Relaxed structures from a DFT study of interstitial Fe in Al7BN8 (Cm)

They can include metastable forms and reference structures, such as a clean host or a free molecule. Learned potentials proposed many of the starting structures, and made any amorphous part.

A periodic cell (Al42B6FeN48, charge -2, net moment 2 μB), relaxed in HSE06 with forces of up to 0.21 eV/Å left:
97
Lattice="9.7657 0 0.0055 4.8829 -9.1373 0.0027 -0.0177 0 -10.5579" pbc="T T T"
Al 5.005 -6.115 -10.53
Al 9.755 -6.125 -10.528
N 12.89 -6.104 -10.548
Al 4.824 -3.093 -10.507
N 7.996 -3.039 -10.514
Al 9.86 -3.033 -10.531
N 3.114 -0.037 -10.51
Al 4.99 -0.039 -10.502
Al 9.71 -0.012 -10.522
Al 2.436 -4.561 -9.775
N 5.496 -7.654 -9.653
N 5.579 -4.591 -9.684
N 10.322 -4.585 -9.654
Al 7.352 -7.674 -9.639
N 10.345 -7.626 -9.605
Al 12.241 -7.602 -9.602
Al 7.427 -4.56 -9.643
N 5.448 -1.589 -9.591
Al 7.338 -1.575 -9.594
Al 2.475 -1.524 -9.607
N 10.352 -1.505 -9.605
N 3.441 -3.756 -8.296
N 12.938 -7.961 -7.95
Al 4.985 -7.644 -7.852
Al 5.177 -4.529 -7.88
N 7.815 -7.793 -7.799
Al 9.723 -7.714 -7.838
Al 9.867 -4.604 -7.822
N 7.877 -4.428 -7.783
N 7.9 -1.765 -7.754
Al 4.883 -1.578 -7.817
Al 9.794 -1.534 -7.829
B 2.879 -4.903 -7.718
N 2.978 -1.248 -7.744
B 7.292 -9.11 -7.016
N 5.569 -6.103 -6.964
B 7.353 -3.075 -6.987
N 10.407 -3.039 -6.974
Al 7.353 -0.154 -6.954
N 5.507 -0.062 -6.967
N 0.807 -0.025 -6.973
Fe 12.125 -6.379 -6.883
N 9.98 -6.183 -6.943
Al 7.498 -6.115 -6.925
N 5.761 -3.035 -6.943
Al 2.464 -2.859 -6.942
N 7.873 -3.085 -5.345
Al 9.754 -3.084 -5.252
N 2.968 -0.001 -5.349
Al 4.887 -6.117 -5.217
Al 9.779 -6.137 -5.162
Al 5.002 -3.067 -5.226
N 3.122 -3.043 -5.236
N 7.981 -0.057 -5.211
Al 0.097 -0.024 -5.238
Al 4.856 -0.021 -5.247
N 7.909 -6.117 -5.12
N 12.829 -6.176 -4.932
N 5.486 -7.651 -4.307
N 10.34 -7.685 -4.286
Al 7.34 -7.627 -4.297
Al 2.478 -4.562 -4.335
N 5.485 -4.586 -4.31
Al 7.345 -4.607 -4.299
N 10.353 -4.575 -4.322
Al 2.481 -1.55 -4.344
N 10.366 -1.575 -4.338
N 5.483 -1.522 -4.322
Al 7.363 -1.546 -4.328
Al 12.23 -7.733 -4.238
Al 4.921 -4.568 -2.551
Al 9.816 -1.535 -2.564
Al 4.929 -7.664 -2.547
Al 9.813 -7.641 -2.52
N 7.902 -7.507 -2.455
N 7.91 -4.724 -2.458
Al 9.829 -4.598 -2.544
N 3.006 -4.41 -2.487
N 3.023 -1.643 -2.525
Al 4.939 -1.559 -2.549
N 7.905 -1.444 -2.495
N 12.779 -7.843 -2.422
N 5.695 -6.117 -1.731
B 7.337 -6.119 -1.691
N 10.429 -6.118 -1.693
Al 12.27 -6.12 -1.717
N 5.522 -3.065 -1.675
Al 7.36 -3.07 -1.664
N 10.564 -3.053 -1.73
B 2.452 -3.042 -1.729
N 0.644 -0.036 -1.685
Al 2.483 -0.028 -1.667
N 5.688 -0.039 -1.695
B 7.335 -0.033 -1.654
N 2.942 -3.018 -0.23
N 7.886 -6.127 -0.108
N 7.829 -0.046 -0.12

A periodic cell (Al42B6FeN48, charge -3, net moment 3 μB), relaxed in HSE06 with forces of up to 0.17 eV/Å left:
97
Lattice="9.7657 0 0.0055 4.8829 -9.1373 0.0027 -0.0177 0 -10.5579" pbc="T T T"
Al 4.991 -6.116 -10.494
Al 9.738 -6.139 -10.536
N 7.99 -3.054 -10.507
Al 9.859 -3.044 -10.544
N 3.099 -0.107 -10.467
Al 4.971 -0.063 -10.495
Al 9.736 -0.046 -10.501
Al 4.763 -3.119 -10.438
Al 12.162 -4.562 -9.778
N 10.288 -4.603 -9.671
N 5.495 -7.672 -9.637
Al 7.355 -7.719 -9.617
N 10.346 -7.638 -9.616
Al 12.244 -7.626 -9.643
N 5.57 -4.608 -9.627
Al 7.415 -4.572 -9.618
N 5.463 -1.587 -9.596
Al 7.331 -1.587 -9.597
N 10.364 -1.541 -9.588
Al 2.518 -1.689 -9.516
N 3.302 -3.325 -8.565
N 12.923 -7.903 -7.952
B 3.131 -4.61 -7.856
N 7.848 -7.761 -7.784
Al 4.998 -7.653 -7.836
Al 9.742 -7.72 -7.837
Al 5.143 -4.656 -7.787
Al 9.892 -4.591 -7.831
N 7.903 -4.431 -7.764
N 7.895 -1.751 -7.758
Al 4.829 -1.629 -7.833
Al 9.794 -1.53 -7.821
N 2.96 -1.157 -7.646
B 7.298 -9.069 -6.969
N 10.099 -6.177 -6.959
Fe 12.272 -6.201 -7.039
N 5.756 -3.067 -6.954
B 7.342 -3.082 -6.997
N 10.377 -3.028 -6.957
N 5.505 -0.083 -6.973
Al 7.344 -0.135 -6.966
N 0.791 -0.015 -6.95
N 5.661 -6.2 -6.89
Al 7.52 -6.116 -6.903
Al 2.43 -2.827 -6.947
N 7.846 -9.1 -5.308
N 7.864 -3.081 -5.329
Al 4.852 -0.031 -5.252
Al 4.895 -6.126 -5.2
Al 9.82 -6.139 -5.18
Al 4.987 -3.081 -5.245
Al 9.741 -3.077 -5.244
N 3.107 -3.022 -5.234
N 7.974 -0.05 -5.218
Al 0.09 -0.013 -5.224
N 7.955 -6.113 -5.103
N 12.828 -6.165 -4.981
Al 2.482 -4.556 -4.359
N 10.352 -7.691 -4.295
Al 12.237 -7.717 -4.26
N 5.484 -7.65 -4.272
Al 7.343 -7.61 -4.267
N 5.488 -4.59 -4.3
Al 7.349 -4.607 -4.294
N 10.356 -4.574 -4.331
N 10.355 -1.565 -4.334
Al 2.473 -1.53 -4.348
N 5.474 -1.535 -4.32
Al 7.349 -1.541 -4.331
Al 9.814 -4.611 -2.556
Al 9.801 -1.54 -2.565
Al 4.927 -7.674 -2.518
Al 9.813 -7.657 -2.527
Al 4.917 -4.575 -2.537
N 3 -4.439 -2.536
N 3.016 -1.647 -2.547
Al 4.929 -1.583 -2.54
N 7.888 -1.447 -2.492
N 12.776 -7.848 -2.435
N 7.899 -7.527 -2.425
N 7.898 -4.735 -2.45
B 2.445 -3.068 -1.782
N 10.533 -3.067 -1.762
N 5.687 -6.126 -1.704
B 7.327 -6.139 -1.663
N 10.418 -6.129 -1.702
Al 12.261 -6.123 -1.734
N 0.641 -0.054 -1.671
N 5.68 -0.05 -1.693
B 7.332 -0.048 -1.661
N 5.505 -3.081 -1.641
Al 7.341 -3.082 -1.649
Al 2.483 -0.068 -1.633
N 2.908 -3.066 -0.351
N 7.872 -6.153 -0.097
N 7.848 -0.06 -0.126
N 12.893 -6.119 -0.012

A periodic cell (Al42B6FeN48, charge -4), relaxed in HSE06 with forces of up to 0.12 eV/Å left:
97
Lattice="9.7657 0 0.0055 4.8829 -9.1373 0.0027 -0.0177 0 -10.5579" pbc="T T T"
N 7.984 -9.093 -10.528
Al 9.846 -9.118 -10.53
N 8.007 -3.063 -10.548
Al 9.889 -3.033 -10.502
Al 9.738 0 -10.548
Al 7.302 -4.662 -9.811
Al 12.241 -7.572 -9.708
Al 2.567 -4.586 -9.737
N 5.427 -4.572 -9.688
N 10.5 -4.58 -9.731
Al 7.324 -1.511 -9.695
N 10.441 -1.478 -9.672
N 5.495 -7.629 -9.638
Al 7.388 -7.589 -9.617
N 10.351 -7.577 -9.647
Al 2.522 -1.466 -9.624
N 5.438 -1.534 -9.63
N 8.173 -5.244 -8.334
Fe 7.897 -3.244 -8.091
N 8.052 -1.195 -8.056
Al 9.857 -4.549 -7.965
Al 4.946 -7.609 -7.861
Al 9.801 -7.569 -7.866
N 12.8 -7.397 -7.875
N 3.079 -4.645 -7.883
Al 5.008 -4.558 -7.852
Al 9.84 -1.564 -7.902
N 7.896 -7.888 -7.756
Al 4.975 -1.499 -7.815
N 3.053 -1.425 -7.771
N 10.623 -6.064 -7.06
B 12.243 -6.063 -7.091
N 10.427 -9.092 -6.992
Al 12.276 -9.007 -7.009
Al 7.389 -6.183 -7.03
N 5.549 -6.092 -6.984
N 0.838 -0.019 -7.019
B 2.461 -0.04 -7.011
Al 2.533 -3.082 -6.944
N 10.475 -3.046 -6.94
N 5.576 -3.017 -6.838
B 7.142 -3.153 -6.499
N 12.728 -6.06 -5.619
N 2.984 -0.032 -5.387
Al 9.766 -9.109 -5.273
Al 4.817 -6.081 -5.254
N 8.021 -6.081 -5.286
Al 9.927 -6.065 -5.3
Al 9.732 -3.053 -5.268
Al 0.102 -0.002 -5.284
N 12.87 -9.069 -5.244
N 3.071 -3.089 -5.169
Al 4.907 -3.03 -5.127
N 7.786 -3 -5.118
N 5.505 -7.604 -4.389
Al 7.378 -7.597 -4.403
N 10.389 -7.609 -4.375
Al 12.314 -7.467 -4.301
Al 2.529 -4.683 -4.266
N 5.485 -4.59 -4.337
Al 7.352 -4.642 -4.301
N 10.368 -4.544 -4.347
Al 2.45 -1.567 -4.339
N 5.456 -1.455 -4.31
N 10.333 -1.535 -4.341
Al 7.336 -1.382 -4.272
Al 4.843 -7.571 -2.629
Al 9.865 -7.601 -2.593
N 7.934 -7.494 -2.583
Al 4.837 -4.619 -2.585
Al 9.872 -4.568 -2.565
Al 9.809 -1.478 -2.555
N 12.726 -7.954 -2.452
N 7.936 -4.73 -2.513
N 3.002 -1.564 -2.502
Al 4.907 -1.53 -2.542
N 7.9 -1.424 -2.475
N 2.966 -4.205 -2.404
Al 12.325 -6.091 -1.921
N 5.728 -6.105 -1.761
B 7.362 -6.127 -1.77
N 5.514 -9.08 -1.726
Al 7.353 -9.072 -1.7
N 10.449 -6.095 -1.732
N 5.533 -3.071 -1.738
Al 7.377 -3.082 -1.722
B 2.442 -2.958 -1.686
N 10.556 -2.988 -1.717
N 5.66 -0.023 -1.714
B 7.341 -0.043 -1.692
N 7.866 -6.15 -0.296
N 7.844 -0.01 -0.164
N 12.906 -6.111 -0.094
N 3.013 -2.968 -0.118
Al 4.992 -6.126 -0.031
Al 9.771 -6.057 -0.005
Al 4.884 -3.038 -0.015

A periodic cell (Al42B6FeN48, charge +4, net moment 4 μB), relaxed in HSE06 with forces of up to 0.16 eV/Å left:
97
Lattice="9.7657 0 0.0055 4.8829 -9.1373 0.0027 -0.0177 0 -10.5579" pbc="T T T"
Al 4.978 -6.135 -10.552
N 8.055 -3.023 -10.465
N 3.072 -0.003 -10.542
Al 9.706 -0.017 -10.541
Al 2.617 -1.611 -9.847
Al 7.164 -1.484 -9.846
Al 12.217 -7.589 -9.653
Al 2.501 -4.64 -9.692
Al 7.3 -4.596 -9.722
N 5.355 -1.567 -9.697
N 5.467 -7.675 -9.619
Al 7.335 -7.66 -9.63
N 10.326 -7.587 -9.627
N 5.447 -4.563 -9.645
N 10.346 -4.566 -9.624
N 10.303 -1.566 -9.54
Fe 8.928 -2.765 -8.506
N 2.992 -1.811 -8.035
Al 9.833 -7.69 -7.851
Al 4.922 -7.562 -7.867
Al 4.907 -4.623 -7.876
Al 4.869 -1.597 -7.897
N 12.792 -7.54 -7.799
N 2.978 -4.861 -7.818
Al 10.078 -4.759 -7.812
N 7.994 -4.379 -7.849
N 7.66 -1.723 -7.845
Al 1.196 -1.358 -7.786
N 7.924 -7.675 -7.719
N 10.403 -3.029 -7.066
Al 12.23 -9.11 -6.96
N 10.621 -6.234 -6.956
B 12.251 -6.206 -6.97
N 5.557 -6.07 -7.001
Al 7.384 -6 -6.951
Al 2.567 -3.281 -6.979
N 5.635 -3.098 -6.998
N 5.503 -0.099 -7.031
N 5.825 -8.939 -6.903
B 7.165 -3.053 -6.857
B 7.281 -8.599 -6.689
N 7.876 -9.03 -5.383
N 12.756 -6.121 -5.417
N 7.807 -3.032 -5.432
Al 9.778 -9.133 -5.268
Al 4.883 -6.091 -5.268
N 3.1 -3.05 -5.275
Al 9.723 -3.03 -5.3
N 7.992 -0.016 -5.271
Al 4.968 -9.107 -5.211
N 8.004 -6.053 -5.242
Al 9.877 -6.122 -5.224
Al 4.969 -3.057 -5.219
Al 12.257 -7.65 -4.356
Al 2.481 -4.562 -4.384
N 5.486 -4.595 -4.356
N 10.359 -4.536 -4.417
Al 2.478 -1.542 -4.389
N 5.46 -1.501 -4.364
Al 7.333 -1.48 -4.352
N 10.365 -1.539 -4.408
N 5.482 -7.58 -4.324
N 10.38 -7.65 -4.344
Al 7.355 -7.506 -4.285
Al 7.35 -4.586 -4.336
Al 4.935 -7.641 -2.552
Al 9.838 -7.607 -2.571
Al 4.958 -4.58 -2.585
Al 9.827 -4.609 -2.634
N 3.036 -4.46 -2.569
N 3.03 -1.66 -2.554
Al 4.947 -1.54 -2.582
Al 9.824 -1.504 -2.625
N 12.785 -7.77 -2.519
N 7.914 -7.469 -2.485
N 7.919 -4.703 -2.5
N 7.909 -1.401 -2.523
N 10.601 -3.058 -1.854
B 12.2 -9.115 -1.752
B 2.472 -3.095 -1.84
N 5.706 -6.107 -1.728
B 7.32 -6.119 -1.719
N 10.419 -6.082 -1.716
Al 12.258 -6.106 -1.724
N 5.565 -3.059 -1.725
Al 7.4 -3.052 -1.728
N 0.638 -0.035 -1.694
Al 2.475 -0.003 -1.729
N 5.696 -0.004 -1.742
N 2.94 -3.135 -0.262
N 12.715 -9.126 -0.143
N 7.845 -6.114 -0.113
Al 4.844 -3.106 -0.062
Al 10.034 -3.084 -0.143
Al 9.843 -9.106 -0.015
Al 9.734 -6.104 -0.018
N 12.889 -6.126 0.006

A periodic cell (Al42B6FeN48, charge -1, net moment 3 μB), relaxed in HSE06 with forces of up to 0.22 eV/Å left:
97
Lattice="9.7657 0 0.0055 4.8829 -9.1373 0.0027 -0.0177 0 -10.5579" pbc="T T T"
Al 9.908 -6.101 -10.475
N 12.793 -6.101 -10.465
Al 9.911 -3.046 -10.546
Al 5.028 -0.018 -10.55
Al 4.88 -6.101 -10.442
N 8.083 -6.1 -10.306
N 5.521 -7.633 -9.654
N 5.52 -4.568 -9.654
N 5.536 -1.566 -9.659
Al 7.418 -1.556 -9.67
Al 2.535 -1.507 -9.672
N 10.419 -1.498 -9.655
Al 7.426 -7.655 -9.612
N 10.44 -7.658 -9.616
Al 12.284 -7.636 -9.617
Al 2.518 -4.565 -9.622
Al 7.426 -4.546 -9.612
N 10.44 -4.543 -9.615
Al 9.867 -7.653 -7.859
Al 5.002 -7.619 -7.86
Al 5.002 -4.582 -7.861
Al 9.867 -4.549 -7.859
Al 4.993 -1.522 -7.886
Al 9.875 -1.542 -7.883
N 7.95 -7.794 -7.769
N 12.853 -7.496 -7.788
N 3.087 -4.703 -7.794
N 7.95 -4.406 -7.77
N 7.963 -1.647 -7.836
N 3.08 -1.416 -7.839
N 10.631 -6.101 -7.05
N 5.599 -6.1 -7.013
Al 7.439 -6.1 -6.991
B 12.273 -6.101 -7.019
Al 2.54 -3.04 -7.001
N 5.748 -3.046 -7.048
B 7.389 -3.049 -7.008
N 10.466 -3.038 -7.002
N 0.866 -0.018 -7.049
B 2.507 -0.015 -7.01
N 5.585 -0.026 -7.006
Al 7.424 -0.023 -6.999
N 7.876 -3.029 -5.471
N 2.994 -0.036 -5.472
N 12.827 -6.1 -5.445
Al 4.947 -6.102 -5.295
N 8.047 -6.1 -5.25
Al 9.933 -6.102 -5.29
Al 9.775 -3.065 -5.289
N 3.199 -3.03 -5.289
Al 5.071 -3.025 -5.299
Al 0.188 -0.039 -5.301
Al 4.893 0 -5.294
N 8.081 -0.034 -5.286
Al 12.317 -7.66 -4.457
N 10.489 -7.641 -4.462
N 10.49 -4.562 -4.463
Al 2.551 -4.541 -4.463
N 5.513 -7.625 -4.377
Al 7.425 -7.63 -4.371
N 5.511 -4.577 -4.378
Al 7.424 -4.571 -4.37
Al 2.538 -1.562 -4.374
N 10.414 -1.574 -4.36
N 5.532 -1.49 -4.364
Al 7.421 -1.503 -4.371
N 8.275 -7.994 -2.797
N 8.281 -4.197 -2.802
Al 4.803 -7.784 -2.675
Al 10.066 -7.712 -2.657
Al 10.07 -4.488 -2.657
Al 4.8 -4.416 -2.675
N 12.709 -7.8 -2.574
N 2.941 -4.4 -2.579
Al 4.981 -1.518 -2.587
Al 9.861 -1.548 -2.583
N 3.076 -1.736 -2.518
N 7.955 -1.325 -2.514
B 6.267 -6.092 -2.006
N 4.927 -6.1 -1.774
Fe 8.002 -6.099 -1.83
N 5.586 -3.059 -1.751
N 0.704 -0.005 -1.755
N 10.446 -6.101 -1.736
Al 12.356 -6.101 -1.709
B 2.485 -3.018 -1.747
Al 7.447 -2.993 -1.746
N 10.682 -2.999 -1.701
Al 2.565 -0.07 -1.749
N 5.798 -0.066 -1.707
B 7.368 -0.043 -1.746
N 3.058 -3.059 -0.134
N 7.942 -0.004 -0.13
Al 4.946 -3.059 -0.021
N 8.049 -3.056 0.005
Al 0.063 -0.005 -0.024
N 3.167 -0.008 0.002

A periodic cell (Al42B6FeN48, charge +3, net moment 3 μB), relaxed in HSE06:
97
Lattice="9.7657 0 0.0055 4.8829 -9.1373 0.0027 -0.0177 0 -10.5579" pbc="T T T"
N 3.082 -0.022 -10.552
Al 5.006 -6.145 -10.548
Al 9.705 -0.04 -10.534
N 8.069 -3.039 -10.409
Al 2.584 -1.624 -9.848
Al 2.556 -4.655 -9.717
Al 7.349 -4.653 -9.734
N 10.46 -4.62 -9.71
N 5.363 -1.569 -9.675
Al 7.191 -1.497 -9.701
N 5.481 -7.69 -9.619
Al 7.35 -7.678 -9.638
N 10.327 -7.598 -9.623
Al 12.225 -7.595 -9.643
N 5.481 -4.569 -9.637
N 10.324 -1.591 -9.57
Fe 8.927 -2.839 -8.484
N 8.198 -4.657 -8.059
N 2.954 -1.802 -8.03
Al 4.933 -7.555 -7.864
Al 10.078 -4.83 -7.918
Al 4.946 -4.595 -7.861
Al 4.825 -1.548 -7.891
Al 9.819 -7.678 -7.843
N 12.804 -7.54 -7.792
N 3.022 -4.857 -7.827
Al 1.128 -1.38 -7.804
N 7.908 -7.701 -7.722
N 7.634 -1.682 -7.745
N 10.362 -3.077 -7.108
Al 12.199 -9.114 -6.96
N 10.657 -6.235 -6.964
B 12.263 -6.209 -6.977
N 5.579 -6.056 -6.996
Al 7.421 -5.981 -6.99
Al 2.539 -3.292 -7.004
N 5.601 -3.03 -6.955
N 5.46 -0.061 -7.004
N 5.804 -8.954 -6.907
B 7.264 -8.616 -6.703
B 7.036 -2.672 -6.742
N 7.851 -9.026 -5.379
N 12.761 -6.108 -5.409
N 7.761 -2.966 -5.423
Al 9.751 -9.113 -5.261
N 12.851 -9.13 -5.251
Al 4.886 -6.078 -5.27
N 8 -6.031 -5.253
N 3.059 -3.042 -5.286
Al 9.69 -3.023 -5.338
Al 4.944 -9.1 -5.217
Al 9.877 -6.102 -5.248
Al 4.921 -3.044 -5.19
Al 2.464 -4.555 -4.387
N 10.34 -4.515 -4.428
Al 2.452 -1.532 -4.396
N 10.34 -1.539 -4.419
N 5.475 -7.572 -4.329
N 10.371 -7.63 -4.349
Al 12.248 -7.631 -4.349
Al 7.349 -7.493 -4.302
N 5.475 -4.58 -4.349
Al 7.338 -4.56 -4.347
N 5.443 -1.484 -4.348
Al 7.32 -1.437 -4.302
Al 4.932 -7.644 -2.554
Al 9.833 -7.612 -2.581
Al 4.963 -4.581 -2.574
Al 9.824 -4.603 -2.64
N 3.037 -4.462 -2.572
N 3.022 -1.661 -2.562
Al 4.936 -1.539 -2.567
Al 9.828 -1.511 -2.621
N 12.785 -7.778 -2.508
N 7.91 -7.479 -2.507
N 7.92 -4.682 -2.507
N 7.912 -1.397 -2.489
B 2.48 -3.102 -1.829
N 10.603 -3.06 -1.849
B 12.201 -9.128 -1.724
N 5.71 -6.114 -1.734
B 7.331 -6.142 -1.719
N 10.426 -6.091 -1.746
Al 12.263 -6.112 -1.724
N 5.573 -3.057 -1.719
Al 7.409 -3.047 -1.684
N 0.637 -0.035 -1.696
Al 2.475 -0.005 -1.734
N 5.695 -0.004 -1.737
N 2.984 -3.134 -0.271
N 7.859 -6.151 -0.174
Al 10.043 -3.113 -0.127
N 7.827 -0.015 -0.108
Al 9.855 -9.125 -0.006
N 12.926 -6.153 -0.007
Al 9.761 -6.117 -0.04
Al 4.876 -3.099 -0.045

A periodic cell (Al42B6FeN48, charge +3, net moment 5 μB), relaxed in HSE06 with forces of up to 0.17 eV/Å left:
97
Lattice="9.7657 0 0.0055 4.8829 -9.1373 0.0027 -0.0177 0 -10.5579" pbc="T T T"
Al 5.002 -6.139 -10.549
Al 9.725 -0.033 -10.535
N 8.057 -3.031 -10.428
Al 2.589 -1.613 -9.866
Al 7.349 -4.66 -9.746
Al 2.56 -4.646 -9.718
N 10.459 -4.608 -9.709
N 5.365 -1.561 -9.678
Al 7.185 -1.491 -9.745
N 5.483 -7.677 -9.619
Al 7.351 -7.677 -9.642
N 10.33 -7.591 -9.622
Al 12.228 -7.593 -9.644
N 5.485 -4.566 -9.636
N 10.374 -1.563 -9.6
Fe 8.844 -2.874 -8.398
N 8.186 -4.705 -8.057
N 2.96 -1.809 -8.039
Al 4.933 -7.563 -7.865
Al 10.097 -4.841 -7.926
Al 4.943 -4.6 -7.862
Al 4.822 -1.55 -7.893
Al 9.812 -7.679 -7.845
N 12.804 -7.542 -7.792
N 3.018 -4.859 -7.825
Al 1.14 -1.384 -7.829
N 7.904 -7.725 -7.721
N 7.608 -1.678 -7.736
N 10.388 -3.079 -7.097
Al 12.187 -9.099 -6.952
N 10.659 -6.24 -6.96
B 12.265 -6.209 -6.975
N 5.572 -6.065 -6.997
Al 7.413 -6.013 -6.992
Al 2.543 -3.29 -6.994
N 5.455 -0.061 -7.004
N 5.803 -8.968 -6.91
N 5.589 -3.033 -6.948
B 7.262 -8.631 -6.703
B 7.011 -2.675 -6.72
N 7.847 -9.033 -5.377
N 12.76 -6.108 -5.408
N 7.766 -2.966 -5.425
Al 9.747 -9.116 -5.26
N 12.852 -9.131 -5.252
Al 4.884 -6.08 -5.272
N 8 -6.036 -5.256
N 3.062 -3.043 -5.274
Al 9.709 -3.02 -5.335
Al 4.947 -9.105 -5.219
Al 9.875 -6.103 -5.245
Al 4.916 -3.044 -5.18
N 10.371 -7.632 -4.351
Al 2.461 -4.557 -4.382
N 5.476 -4.583 -4.351
N 10.337 -4.517 -4.422
Al 2.449 -1.534 -4.39
N 10.337 -1.539 -4.409
N 5.474 -7.574 -4.333
Al 12.249 -7.63 -4.348
Al 7.348 -7.496 -4.305
Al 7.34 -4.566 -4.349
N 5.443 -1.483 -4.345
Al 7.32 -1.435 -4.298
Al 4.933 -7.641 -2.558
Al 9.835 -7.608 -2.582
Al 4.964 -4.579 -2.575
Al 9.824 -4.599 -2.631
N 3.038 -4.459 -2.571
N 3.024 -1.66 -2.561
Al 4.939 -1.538 -2.563
Al 9.83 -1.508 -2.612
N 12.786 -7.773 -2.512
N 7.912 -7.479 -2.513
N 7.92 -4.684 -2.514
N 7.915 -1.391 -2.491
B 2.48 -3.098 -1.826
N 10.602 -3.058 -1.835
B 12.206 -9.122 -1.728
N 5.711 -6.112 -1.735
B 7.332 -6.143 -1.725
N 10.428 -6.09 -1.743
Al 12.264 -6.107 -1.724
N 5.574 -3.057 -1.721
Al 7.411 -3.048 -1.692
N 0.641 -0.025 -1.702
Al 2.478 -0.002 -1.737
N 5.701 0.001 -1.738
N 2.992 -3.133 -0.273
N 7.862 -6.15 -0.184
Al 10.034 -3.087 -0.103
N 7.839 -0.007 -0.114
Al 9.856 -9.114 -0.009
Al 9.762 -6.109 -0.04
N 12.923 -6.149 -0.006
Al 4.878 -3.098 -0.045
N 3.111 -0.009 -0.003

A periodic cell (Al42B6FeN48, charge -3, net moment 1 μB), relaxed in HSE06 with forces of up to 0.15 eV/Å left:
97
Lattice="9.7657 0 0.0055 4.8829 -9.1373 0.0027 -0.0177 0 -10.5579" pbc="T T T"
Al 4.995 -6.133 -10.502
Al 9.738 -6.146 -10.534
N 7.985 -3.064 -10.501
Al 9.858 -3.05 -10.536
N 3.098 -0.103 -10.465
Al 4.971 -0.063 -10.491
Al 9.731 -0.047 -10.496
Al 4.763 -3.124 -10.445
Al 12.178 -4.589 -9.822
N 10.304 -4.61 -9.669
N 5.501 -7.677 -9.632
Al 7.362 -7.716 -9.605
N 10.347 -7.642 -9.616
Al 12.245 -7.629 -9.634
N 5.553 -4.621 -9.624
Al 7.406 -4.58 -9.61
N 5.451 -1.596 -9.591
Al 7.327 -1.592 -9.589
N 10.365 -1.544 -9.584
Al 2.518 -1.673 -9.517
N 3.328 -3.337 -8.561
N 12.907 -7.918 -7.959
B 3.049 -4.568 -7.873
N 7.867 -7.752 -7.772
Al 9.777 -7.707 -7.826
Al 4.958 -7.65 -7.838
Al 5.097 -4.659 -7.802
Al 9.9 -4.595 -7.823
N 7.905 -4.446 -7.761
Al 4.832 -1.619 -7.821
Al 9.786 -1.525 -7.816
N 7.884 -1.759 -7.748
N 2.954 -1.163 -7.643
Fe 12.334 -6.026 -7.066
B 7.3 -9.067 -6.965
N 10.195 -6.175 -6.966
N 5.734 -3.088 -6.955
B 7.335 -3.09 -6.99
N 10.375 -3.021 -6.954
N 5.5 -0.088 -6.965
Al 7.34 -0.119 -6.962
N 0.792 -0.004 -6.952
N 5.629 -6.185 -6.9
Al 7.483 -6.116 -6.909
Al 2.433 -2.828 -6.915
N 7.846 -9.102 -5.304
N 7.859 -3.085 -5.332
Al 4.885 -6.128 -5.196
Al 9.845 -6.139 -5.198
Al 4.992 -3.079 -5.231
Al 9.738 -3.075 -5.242
N 3.116 -3.007 -5.21
N 7.981 -0.058 -5.218
Al 0.093 -0.011 -5.226
Al 4.852 -0.032 -5.247
N 7.97 -6.114 -5.126
N 12.826 -6.167 -4.986
Al 2.481 -4.556 -4.371
N 10.35 -7.691 -4.295
Al 12.235 -7.721 -4.279
N 5.491 -7.646 -4.275
Al 7.351 -7.605 -4.272
N 5.493 -4.596 -4.301
Al 7.355 -4.615 -4.299
N 10.355 -4.572 -4.332
N 10.353 -1.564 -4.329
Al 2.47 -1.524 -4.334
N 5.478 -1.534 -4.314
Al 7.352 -1.542 -4.329
Al 9.817 -4.615 -2.559
Al 9.8 -1.542 -2.56
Al 4.926 -7.678 -2.523
Al 9.816 -7.659 -2.527
N 7.901 -4.739 -2.452
Al 4.916 -4.581 -2.54
N 2.999 -4.441 -2.538
N 3.015 -1.645 -2.536
Al 4.929 -1.584 -2.536
N 7.889 -1.455 -2.49
N 12.775 -7.857 -2.448
N 7.902 -7.527 -2.429
Al 12.261 -6.136 -1.751
B 2.441 -3.068 -1.781
N 10.531 -3.069 -1.756
N 5.69 -6.13 -1.707
B 7.329 -6.141 -1.666
N 10.418 -6.131 -1.701
N 0.64 -0.054 -1.668
N 5.679 -0.054 -1.691
B 7.332 -0.056 -1.665
N 5.505 -3.087 -1.641
Al 7.342 -3.088 -1.648
Al 2.482 -0.063 -1.63
N 2.905 -3.068 -0.347
N 7.87 -6.152 -0.095
N 7.842 -0.069 -0.127
N 12.9 -6.138 -0.034
